Simulation summary

## amorphous SiO2 with 4.1 OH per nm², reaction O-[C3H9Si]* + Cu(dmap)2 → O-Cu(dmap)* + [C3H9Si]dmap (Cu(dmap)2 = bis(1-dimethylamino-2-propoxo)copper) at a full inhibitor layer of (dimethylamino)trimethylsilane (bound by SiMe3(NMe2) + H* → SiC3H9* + C2H7N; 2.8 per nm²), 1.45 nm² cell
rev-vdW-DF2//r2SCAN+rVV10 results
remark: not checked against measurements; an unconfirmed saddle; crowded by its periodic images; one patch of a glass that a learned potential made; the slab has a lower form
activation barrier relative to the adsorbed state: 2.51 eV

## amorphous HfO2 with 6.7 OH per 100 Å² of surface, Hf(NO3)4 adsorbed on a full inhibitor layer of butanethiol (bound by BuSH + OH* → C4H9S* + H2O; 3.3 per nm²), less one molecule per cell,, 1.19 nm² slab cell, gas phase at 10 Pa
transition-state theory on HSE06-D3(BJ)//r2SCAN+rVV10 results
remark: not checked against measurements; one patch of a glass that a learned potential made; with estimated vibrations
log₁₀ of the equilibrium fractional surface coverage of the undissociated molecule at 250 °C, reactions excluded: -0.5

## W(110) (clean surface), reaction HfCl4 → HfCl3* + Cl* at a full inhibitor layer of (3-aminopropyl)triethoxysilane (bound by APTES → SiC7H18NO2* + C2H5O*; 1.3 per nm²), less one molecule per cell,, supercell area of 1.48 nm²
r2SCAN+rVV10 results
Bader charge of the reacting W atom at the transition state: 0.09 e
Bader charge of the reacting Hf atom at the transition state: 1.86 e
Bader charge of the reacting Cl atom at the transition state: -0.67 e

## clean C54-TiSi2(001) surface, MoO2Cl2 adsorbed on a full inhibitor layer of butylphosphonic acid (bound by BuPO3H2 → PC4H10O3* + H*; 3.8 per nm²), less one molecule per cell,, supercell area of 1.57 nm²
transition-state theory on rev-vdW-DF2//r2SCAN+rVV10 results
remark: not checked against measurements; the slab has a lower form; with estimated vibrations
activation energy of non-dissociative desorption at 400 °C (Arrhenius): 1.21 eV
log10 of the rate constant for non-dissociative desorption in s⁻¹ at 250 °C: 6.2
log10 of the rate constant for non-dissociative desorption in s⁻¹ at 400 °C: 8.9
log10 of the rate constant for non-dissociative desorption in s⁻¹ at 550 °C: 10.5